Computed values

[r2SCAN] LaPdCu2Ga2 in Cmmm: interband contribution to ε2 at 0.5 eV = 71, interband contribution to ε2 at 0.75 eV = 36, interband contribution to ε2 at 1 eV = 27, interband contribution to ε2 at 1.25 eV = 19, interband contribution to ε2 at 1.5 eV = 17, interband contribution to ε2 at 2 eV = 13
[r2SCAN] Mo4Ir5Zn in P4/mmm: g(EF) = 0.47 per eV per atom
[r2SCAN] ScMgAu4 in C2/m: interband contribution to ε2 at 3 eV = 10, interband contribution to ε2 at 5 eV = 8.6
[r2SCAN] BaGaIO6 in P312: energy above the convex hull = 0.0 meV atom⁻¹, cohesive energy = 4.18 eV/atom, calculated density = 5.32 g/cm3, E_form (SOC) = -1.592 eV/atom
[r2SCAN shifted to the HSE06 gap] Mg3B7O13Cl in F-43c: direct-transition absorption onset at α = 10 × 10⁴ cm⁻¹ = 8.60 eV, α at 589 nm (direct transitions only) = 0.00 per μm, photovoltaic efficiency limit of a 0.5 μm film from direct optical transitions = 0.0 %
[HSE06] Fr2AgBiI6 in Fm-3m: calculated bandgap energy = 1.39 eV
[r2SCAN] Ba4Zn3Ga in Pmm2: modulus of rigidity (G) = 10.7 GPa, elastic modulus = 27.9 GPa, lateral contraction ratio ν = 0.31, calculated density = 4.89 g/cm3, K = 23.9 GPa, universal anisotropic index = 0.70
[r2SCAN] Fe3Ni6Rh in P21/m: electric field gradient Vzz at Rh = -1.71 ×10²¹ V/m², EFG asymmetry parameter η at the Rh site = 0.39
[r2SCAN+rVV10] C21H16N2O in Cc: effective mass of electrons = 3.60 m_0
[r2SCAN] Ti3Al2O in P4132: plasma energy = 1.66 eV, vF,rms = 1.90 ×10⁵ m/s, ρ·λ = 37.2 ×10⁻¹⁶ Ω m²
[r2SCAN+rVV10] La3Al2I2 in C2/m: per-atom electron population of the occupied La(5d) states = 2.2, centre of gravity of the occupied La 5d states with respect to the Fermi energy = -1.87 eV, per-atom electron population of the occupied La(4f) states = 0.1, centre of gravity of the occupied La 4f states with respect to the Fermi energy = -1.79 eV, per-atom electron population of the occupied Al(3p) states = 2.2, centre of gravity of the occupied Al 3p states with respect to the Fermi energy = -1.78 eV
[r2SCAN] La3Zn4Sn4 in Immm: g(EF) = 0.35 per eV per atom
[r2SCAN] YMgZn2 in P63/mmc: Y 4d PDOS at EF (states/eV/Y atom) = 0.60, Zn 3d PDOS at EF (states/eV/Zn atom) = 0.006
[r2SCAN] ScRhCu2 in I4/mmm: mean net atomic charge of Sc from Bader analysis = 1.54 e, mean net atomic charge of Rh from Bader analysis = -0.99 e, mean net atomic charge of Cu from Bader analysis = -0.27 e
[r2SCAN+U] ErCrTeO6 in P-31c (remark: 4f levels left out; 4f moments left out): first-order pressure coefficient of the electronic gap = 21.2 meV/GPa, calculated volumetric deformation potential of the energy gap = -3.49 eV, logarithmic volume derivative of the magnetic moment = 0.12, K = 165 GPa
[r2SCAN+rVV10] La2HgI6 in P-31m: volume = 48.9 A^3/atom
[r2SCAN] Hf3V4P4 in Immm: D(EF) with spin-orbit interaction = 0.58 per eV per atom, cohesive energy including spin-orbit coupling = 5.61 eV/atom
[r2SCAN+SOC] Ba2LaBiO6 in Fm-3m: spin splitting of the valence band = 0.00 meV, valence-band linear Rashba/Dresselhaus spin-splitting coefficient = 0.00 eV Å, conduction-electron spin splitting = 0.00 meV, coefficient α of the linear-in-k spin splitting in the conduction band = 0.00 eV Å
[r2SCAN] NASICON Ti2(PO4)3: elastic tensor component C11 = 213 GPa, elastic tensor component C12 = 109 GPa, elastic tensor component C13 = 77.3 GPa, elastic tensor component C33 = 79.5 GPa, elastic tensor component C44 = 56.1 GPa, elastic tensor component C14 = -8.2 GPa
[r2SCAN+rVV10] Na2GaAlTe4 in I-4: per-atom electron population of the occupied Te(5p) states = 4.6, tellurium 5p band centre (filled states only, valence band top at zero) = -1.72 eV
[r2SCAN] Y5Zn in P4/mmm: modulus of rigidity (G) = 27.5 GPa, elastic modulus = 68.5 GPa, lateral contraction ratio ν = 0.24, calculated density = 4.72 g/cm3, K = 44.7 GPa, universal anisotropic index = 0.86
[r2SCAN] Zr2Pd2Cu2InGa in P-4m2: electric field gradient Vzz at Pd = 1.75 ×10²¹ V/m², EFG asymmetry parameter η at the Pd site = 0.69, magnitude of the Pd quadrupole coupling constant = 27.9 MHz, highest nuclear quadrupole resonance frequency of palladium = 7.78 MHz, electric field gradient Vzz at Cu = 0.58 ×10²¹ V/m², EFG asymmetry parameter η at the Cu site = 0.50
[r2SCAN] La3Au9In2 in Immm: reflectance (λ = 450 nm) = 46 %, reflectance (λ = 550 nm) = 61 %, reflectance (λ = 633 nm) = 64 %, reflectance (λ = 650 nm) = 65 %
[r2SCAN+U] YbVO3 in P-1: plasma energy = 0.39 eV, vF,rms = 0.29 ×10⁵ m/s, ρ·λ = 111 ×10⁻¹⁶ Ω m², ħω_p,min = 0.26 eV, largest principal value of ωp = 0.48 eV, product of resistivity and electron mean free path along the most favourable axis = 77.7 ×10⁻¹⁶ Ω m²
[r2SCAN+rVV10] Cs3Y3NpSe8 in R-3m: effective mass of electrons = 3.70 m_0
[r2SCAN] Ca3Ni2 in Cmmm: heat of formation = -0.05 eV/atom
[r2SCAN+rVV10] Cs3SI in Pnma: distance between the nearest cesium and sulfur atoms = 3.26 Å, distance between the nearest cesium and iodine atoms = 3.80 Å
[r2SCAN] CaRh6Ge4 in P-6m2: elastic tensor component C11 = 282 GPa, elastic tensor component C12 = 131 GPa, elastic tensor component C13 = 145 GPa, elastic tensor component C33 = 254 GPa, elastic tensor component C44 = 92.9 GPa
[r2SCAN] KCuRhF6 in Imma: electron DOS effective mass = 10 m_0, Nc at 300 K = 8e+20 cm^-3, energy separation to the next conduction band of the same spin = 0.54 eV, hole eff. mass = 5.4 m_0, mdh* = 5.7 m_0, valence band effective density of states Nv at 300 K = 3.4e+20 cm^-3
[r2SCAN] SmNiGa2 in Cmmm: ratio of absorption cross-section to particle volume for a small sphere suspended in water at wavelengths of 400 to 700 nm = 22 μm²/μm³, ratio of absorption cross-section to particle volume for a small sphere suspended in water at wavelengths of 700 to 1350 nm = 6.7 μm²/μm³
[r2SCAN] La8CoRh2Au in P2/m: average volume of lanthanum atoms by Bader partitioning = 29.6 Å³, average volume of cobalt atoms by Bader partitioning = 29.3 Å³, average volume of rhodium atoms by Bader partitioning = 36.0 Å³, average volume of gold atoms by Bader partitioning = 42.5 Å³
[r2SCAN] In3Ga2Sn2 in C2/m: ratio of absorption cross-section to particle volume for a small sphere suspended in water at wavelengths of 400 to 700 nm = 5.3 μm²/μm³, ratio of absorption cross-section to particle volume for a small sphere suspended in water at wavelengths of 700 to 1350 nm = 1.6 μm²/μm³